Computed values

Formula & Symmetry & System & Functional & Remark & Result \\
\hline
InBNAs & Amm2 & - & optB88-vdW & - & formation energy per atom -0.11 eV per atom \\
Ga3Al2N5 & I-4m2 & - & DFT-r2SCAN & without LO-TO splitting & highest Γ-point phonon frequency 801 1/cm \\
Hf2TaN & Cmmm & - & DFT-HSE06 & - & formation energy per atom -0.81 eV per atom \\
La3Au3SbP2H3 & R3 & - & DFT-r2SCAN & - & formation energy per atom -0.89 eV per atom \\
AgCuF6 & R-3 & - & DFT-HSE06 & without LO-TO splitting & highest Γ-point phonon frequency 558 1/cm \\
Ta2O3 & C2/c & - & DFT-PBEsol & - & lowest optical phonon frequency at Γ (imaginary shown as negative) 119.1 1/cm \\
GaAlAsSb & P3m1 & -3.6% biaxial strain in the (0001) plane, other dimensions held & DFT-r2SCAN & - & mean nearest-neighbour distance 2.460 Å; minimum first-shell coordination distance d_min of Sb 2.539 Å; maximum first-shell bond length around antimony 2.642 Å \\
BeZnPb2Sb2As2 & P1 & - & PET-MAD-S 1.6 (machine-learned potential) & - & bulk modulus K 50 GPa \\
PtCu2Al & F-43m & - & DFT-HSE06 & - & formation energy per atom -0.55 eV per atom \\
Ag2Zn2AlGaTe6 & P1 & at 6 GPa & DFT-r2SCAN & - & atomic volume 27.2 Å3/atom \\
In3AlAs4 & Pmm2 & - & DFT-r2SCAN & without LO-TO splitting & highest Γ-point phonon frequency 344 1/cm \\
WTaMoRu & P4mm & on the lattice of TiTaMoRu & DFT-HSE06 & - & theoretical energy band gap 0.00 eV \\